DFT results

MoTi2SiC4 (P3m1, no. 156) was studied in DFT-HSE06, where its ΔE_f equals 0.00 eV/atom. MgZn3F8 (Immm, no. 71) was studied in DFT-PBEsol, where its ΔE_f equals -2.60 eV/atom. Within r²SCAN+SOC, La2Ge2Se (R-3m, no. 166) is found to have a ΔE_f of -1.38 eV/atom. AuPbAsO4 (P-1, no. 2) was studied in DFT-PBEsol, where its ΔE_f equals -1.03 eV/atom. Within r²SCAN-L, chalcopyrite CuAlTe2 is found to have a ΔE_f of -0.41 eV/atom. Within optB86b-vdW, Hg2Al (Cmmm, no. 65) (remark: doubtful: it includes the strain energy of another functional's geometry) is found to have a ΔE_f of 0.14 eV/atom. Cd4MgHgSe5Te (Cm, no. 8) was studied in AM05 (remark: doubtful: it includes the strain energy of another functional's geometry), where its ΔE_f equals -0.56 eV/atom. Al5As2P3 (R3m, no. 160) was studied in LAK (remark: doubtful: it includes the strain energy of another functional's geometry), where its ΔE_f equals -0.68 eV/atom.